DFT results

ScNbSi (P4/nmm), (001) face, 14.6 Å thick | DFT (r2SCAN) | electronic density of states near the Fermi level (within about 0.2 eV): 0.812 states/eV per atom
TiRuRhAl (F-43m), (110) face, 8.5 Å thick | DFT (r2SCAN) | electronic density of states near the Fermi level (within about 0.2 eV): 0.465 states/eV per atom
NpAsTe (P4/nmm), (100) face, 4.1 Å thick | DFT (PBEsol) | electronic density of states near the Fermi level (within about 0.2 eV): 2.232 states/eV per atom | spin polarisation in the vicinity of the Fermi level: 95.90 % | highest spin magnetic moment among all atomic sites: 3.498 μ_B
PdCu4 (C2/m), (010) face, 7.3 Å thick | DFT (PBEsol) | electronic density of states near the Fermi level (within about 0.2 eV): 0.341 states/eV per atom
Mg5In4Al (P4/mmm), (110) surface, 4.5 Å film | DFT-LDA (remark: doubtful) | electronic density of states near the Fermi level (within about 0.2 eV): 0.549 states/eV per atom
IrCo2NiGa4 (R-3m), (11-20) face, 4.1 Å thick | hybrid DFT (HSE06) | electronic density of states near the Fermi level (within about 0.2 eV): 0.310 states/eV per atom | highest spin magnetic moment among all atomic sites: 1.887 μ_B
SnMoSe3Te (Pm), nanosheet, 2L | DFT-LDA | electronic density of states near the Fermi level (within about 0.2 eV): 0.448 states/eV per atom
Sr4Ca3Au2 (C2/m) | AM05 | electronic density of states near the Fermi level (within about 0.2 eV): 0.846 states/eV per atom
La2NiSn4 (Amm2), (110) face, 4.8 Å thick | HSE12s | electronic density of states near the Fermi level (within about 0.2 eV): 0.451 states/eV per atom
SrPdP (P213), (001) face, 9.5 Å thick | r²SCAN+SOC | electronic density of states near the Fermi level (within about 0.2 eV): 0.419 states/eV per atom
WRuNi2 (I4/mmm) | optPBE-vdW | electronic density of states near the Fermi level (within about 0.2 eV): 1.093 states/eV per atom | mean Fermi speed: 2.495 10⁵ m/s
Au5Ag4Zn4 (I4/m), (110) face, 7.1 Å thick | hybrid DFT (HSE06) (remark: doubtful) | electronic density of states near the Fermi level (within about 0.2 eV): 0.234 states/eV per atom
Sc3Cu3SiGe2 (P-62m), (10-10) face, 22.2 Å thick | DFT-LDA | electronic density of states near the Fermi level (within about 0.2 eV): 0.259 states/eV per atom
Nb6CN2 (P-31m), (10-10) face, 4.6 Å thick | hybrid DFT (HSE06) | electronic density of states near the Fermi level (within about 0.2 eV): 0.484 states/eV per atom
V5MoFe4 (P4/mmm), (110) face, 6.2 Å thick | vdW-DF2 (remark: doubtful) | electronic density of states near the Fermi level (within about 0.2 eV): 1.335 states/eV per atom | spin polarisation in the vicinity of the Fermi level: 2.16 % | highest spin magnetic moment among all atomic sites: 1.370 μ_B
AlSnS2 (I4/mcm), (100) face, 11.7 Å thick | r²SCAN+SOC (remark: doubtful) | electronic density of states near the Fermi level (within about 0.2 eV): 0.216 states/eV per atom
CrWCN (P3m1), (11-20) face, 5.6 Å thick | hybrid DFT (HSE06) | electronic density of states near the Fermi level (within about 0.2 eV): 0.239 states/eV per atom
MoPt6Ni5, (001) film, about 11 Å thick ({110} on the underlying tetragonal axes), with Pd for the outermost Ni | DFT (PBEsol) | electronic density of states near the Fermi level (within about 0.2 eV): 1.150 states/eV per atom | spin polarisation in the vicinity of the Fermi level: -29.32 % | highest spin magnetic moment among all atomic sites: 0.505 μ_B
Nb5WMn4 (P4/mmm), (110) face, 6.5 Å thick | DFT (r2SCAN) | electronic density of states near the Fermi level (within about 0.2 eV): 0.677 states/eV per atom | spin polarisation in the vicinity of the Fermi level: -23.45 % | highest spin magnetic moment among all atomic sites: 3.299 μ_B
RhCo2Ni (I4/mmm), (100) face, 5.4 Å thick | DFT (r2SCAN) | electronic density of states near the Fermi level (within about 0.2 eV): 0.928 states/eV per atom | spin polarisation in the vicinity of the Fermi level: -75.11 % | highest spin magnetic moment among all atomic sites: 2.169 μ_B
Mg6Ga2N (Fm-3m), (111) face, 9.9 Å thick | MS-PBEl | electronic density of states near the Fermi level (within about 0.2 eV): 0.480 states/eV per atom
LaPd2Ga (P63/mmc), (10-10) face, 11.4 Å thick | HISS | electronic density of states near the Fermi level (within about 0.2 eV): 0.479 states/eV per atom
Co2ZrGe2 (I4/mmm), (100) face, 7.5 Å thick | HISS+SOC (remark: doubtful: the cells may be in different spin or electronic states, so their differences needn't come from the stated change) | electronic density of states near the Fermi level (within about 0.2 eV): 0.425 states/eV per atom
Ta5W (Cmmm), (010) face, 20.8 Å thick | r²SCAN+SOC | electronic density of states near the Fermi level (within about 0.2 eV): 1.138 states/eV per atom